DFT results

| Crystal | Space group | Case | Method | Remark | Result |
|---|---|---|---|---|---|
| amorphous Ga2O3 (a-Ga2O3) | - | O atom (bonded to 3 Ga; 3.23 Å from the defect) at an O vacancy (charge 0; the missing O was bonded to 3 Ga; nearest metals Ga at 1.5 Å, Ga at 1.6 Å, Ga at 2.2 Å, Ga at 3.4 Å and Ga at 3.5 Å) | DFT-r2SCAN | not checked against measurements; a learned potential made the glass; with the core hole its sign may differ | initial-state O 1s binding-energy shift (relative to its element's mean in the defect-free film) 0.05 eV; initial-state O 1s binding-energy shift (relative to the same atom without the defect) -0.23 eV |
| CH3CHCH/Cu(111) adsorption system | - | - | r2SCAN+rVV10//rev-vdW-DF2 | the same calculation in rev-vdW-DF2 missed its lab check | formation energy (against CH4(g) and H2(g)) 3.25 eV |
| an isolated pair of neutral Li and Cr atoms | - | lowest electronic state found, classical scattering by the repulsive part of the potential, by centre-of-mass energy | scalar-relativistic LDA | not checked against measurements | momentum-transfer cross section (at 100 eV) 1.50 Å²; momentum-transfer cross section (at 300 eV) 0.734 Å²; momentum-transfer cross section (at 1000 eV) 0.296 Å²; momentum-transfer cross section (at 3000 eV) 0.108 Å² |
| the reaction Mo(NH2)Br* → Mo(HBr)(NH)* on Mo/N-terminated β-Mo2N(001) | - | - | harmonic transition-state theory on rev-vdW-DF2 | this method missed its lab check on barriers; only an estimate, as no saddle converged | log10 of the backward rate constant in s⁻¹ (300 °C) 12.0 |
| cubic AlP | No. 216 | screw-oriented perfect dislocation, Burgers vector 1/2⟨110⟩, line along ⟨110⟩, core structure: glide set, reconstructed with a double period, dipole array with cores 19 Å apart | HSE06 on r2SCAN geometries | not checked against measurements | line energy (core and elastic parts) 0.905 eV/Å |
| host Zn-O bond close to the interface of an amorphous HfO2 film on amorphous InGaZn4O7 | - | 0.2 Å into the amorphous HfO2 from interface 1, total charge 0, reaction: among the atoms of Zn-O + HF, a step that breaks Zn-O, Zn-O, Hf-O, Hf-F, Hf-O, Hf-O, Hf-F, Hf-O and O-H and forms Ga-O, Hf-O, Hf-O, Hf-O, Hf-F, Hf-F and O-H | r2SCAN+rVV10 | one path at one site in one model; a more direct path may be much lower; not checked against measurements | forward barrier 1.64 eV; reverse barrier 1.23 eV |
| wurtzite ZnO | - | V(Zn), charge 0, spin 1, about Cs symmetry, nucleus: Zn with 4 O at 1.93 to 2.01 Å, 2.01 Å from the atom with the most spin, mean of 2 alike | PBEsol on HSE06 geometries | the isotropic part lacks core polarization | isotropic ⁶⁷Zn hyperfine coupling a -7.04 MHz; axial ⁶⁷Zn hyperfine coupling b (A∥ = a + 2b) 1.05 MHz |
| TaHI4* → TaI4* + H* on the Al-terminated Al3Ta(110) surface | - | - | r2SCAN+rVV10//rev-vdW-DF2 | the same calculation in rev-vdW-DF2 missed its lab check | activation barrier from the adsorbed reactant 0.54 eV |
| V_O+H complex in a-InZnO with In:Zn = 1:1 | - | charge state -1, H bonded to two Zn atoms (1.62 and 1.85 Å), closest O 2.73 Å away from H | DFT-r2SCAN | a learned potential made the glass; this method's wavenumbers just missed their lab check | highest harmonic wavenumber of H 1541 cm-1; Bader charge of H -0.44 e |
| parallel-plate capacitor of wurtzite-type Al0.67Sc0.33N(0001) with both Al(111) plates grounded | - | 8 cation planes thick, ordered alloy with zigzag chains of the rarer cation, fcc Al strained to fit the film, abrupt single-domain model, with 1/3 N removed and 1/3 O added for each outermost cation at its top interface | LDA on r2SCAN+rVV10 geometries | not checked against measurements; an electrode reconstructed | energy difference between the polarities (polarized up minus down) 0.22 J/m² |
| neutral Ne atom interacting with a neutral Ba atom in vacuum | - | lowest potential curve found, separated-atom asymptote set to zero | scalar-relativistic MP2 | not checked against measurements | interaction energy (1.2 Å apart) 42.05 eV; interaction energy (1.3 Å apart) 29.40 eV; interaction energy (1.4 Å apart) 20.80 eV; interaction energy (1.5 Å apart) 14.72 eV; interaction energy (1.6 Å apart) 10.37 eV; interaction energy (1.8 Å apart) 5.035 eV |
| the reaction C2H2* → 2 CH* on Mo/Si-terminated tetragonal MoSi2(110) | - | - | harmonic transition-state theory on RPBE//rev-vdW-DF2 | - | log10 of the forward rate constant in s⁻¹ (200 °C) -4.4; log10 of the forward rate constant in s⁻¹ (300 °C) -1.3; log10 of the forward rate constant in s⁻¹ (400 °C) 0.9; log10 of the backward rate constant in s⁻¹ (300 °C, per site at unit coverages) -7.6; log10 of the reaction probability per collision from the gas (300 °C) 0.0 |
| Al3Sc | Pm-3m | antisite disorder, long-range order parameter 0.00, where 1 is ordered and 0 random, atoms at rest, averaged over directions | r2SCAN + Kubo-Greenwood on PBEsol geometries | not checked against measurements; the lattice partly rebuilt itself on relaxing; a cell changed shape, which a film might not allow | residual resistivity 98.9 μΩ cm |
| N-doped amorphous In-Zn-O (one N_O, In:Zn = 5:1) | - | site: O, original bonds: O–In 2.09 Å, O–In 2.14 Å, O–In 2.19 Å | DFT-r2SCAN | a learned potential made the glass; not checked against measurements, and a related check on crystals missed; a single hole may be bound too weakly; one site in one model | effective correlation energy U -0.08 eV |
| bare C54-TiSi2(001) | - | surface Ti atom (bonded to 7 Si, and to Cl of the adsorbate; 0.1 Å above the adsorbate-free surface's top heavy atom) beside reacted AlCl3 (inserted into a surface bond), coverage 0.64 per nm² | PBEsol ΔSCF on r2SCAN+rVV10 geometries | its lab check passed, but had no case like this; the thin slab distorts; the surface is metastable, as it has a lower form; its calibration, in a metal, may not carry over; other products may be lower | core-level Ti 2p3/2 binding energy (from the Fermi level, calibrated to one measured line) 453.97 eV |
| Al(Me-amd)Cl2 adsorption on the Al/Ir-terminated (110) surface of IrAl | - | Me-amd: N,N'-dimethylacetamidinate | r2SCAN+rVV10//rev-vdW-DF2 | the same calculation in rev-vdW-DF2 missed its lab check | adsorption energy (negative if bound) -2.37 eV; formation energy (against Al(s), CH4(g), NH3(g), HCl(g) and H2(g)) -0.98 eV |